We ran PET-OMat-S (machine-learned potential) on Ag9InSn2 (P-6m2) (-2.4% biaxial strain in the (11-20) plane) and found that its energy relative to the unstrained cell is 4.169 meV/atom and its mean in-plane stress, positive in tension is -1.192 GPa.